Formula & System & Theory & Result \\
\hline
reactant complex of the gas-phase reaction MoO2Br2 + Si(OH)(OSiH3)3 → MoO2(OSi(OSiH3)3)Br + HBr & singlet; second reactant: a molecular model of a lone silanol; surface modeled: silica & ωB97X-D3(BJ) & H-Br distance (bond that the reaction forms) 2.80 Å; H-Br Mayer bond order (bond that the reaction forms) 0.00 \\
the transition state of the gas-phase silylation BBr3 + SiH4 → BBr2SiH3 + HBr & singlet path & ωB97X-D3(BJ) & H-Br distance (forming bond) 1.62 Å; H-Br Mayer bond order (forming bond) 0.50 \\
MoO$_{2}$Br$_{2}$···HCOOH precursor complex on the gas-phase protolysis pathway to MoO$_{2}$(HCOO)Br + HBr & calculated as a singlet & ωB97X-D3(BJ) & H-Br distance (bond that the reaction forms) 4.15 Å; H-Br Mayer bond order (bond that the reaction forms) 0.00 \\
reactant complex of the gas-phase protolysis MoO2Br2 + (CH3)3CNH2 → MoO2((CH3)3CNH)Br + HBr & calculated as a singlet & ωB97X-D3(BJ) & H-Br distance (bond that the reaction forms) 2.60 Å; H-Br Mayer bond order (bond that the reaction forms) 0.02 \\
the transition state of the gas-phase protolysis BBr3 + HCl → BBr2Cl + HBr & singlet path & ωB97X-D3(BJ) & H-Br distance (forming bond) 1.68 Å; H-Br Mayer bond order (forming bond) 0.48 \\